Calculated properties

tetragonal Na3TaSe4 (I-42m) / PBEsol / θ_D from elastic constants 107.2 K
orthorhombic ZrCu2Ni2Ga (Imm2) / r2SCAN+rVV10 (remark: doubtful: the cell and its end members may not have kept one structure) / mixing enthalpy with respect to F-43m ZrNi4Ga and F-43m ZrCu4Ga -20.05 meV/atom
orthorhombic Pb3Ge5 (Amm2) / PBEsol / wavenumber of the lowest-lying optical phonon at the Brillouin zone centre (negative if imaginary) 18.36 cm-1
trigonal HfPtS4 (P-3m1) / PET-OMAD-S+D3(BJ) (machine-learned potential) / formation energy -1.1 eV per atom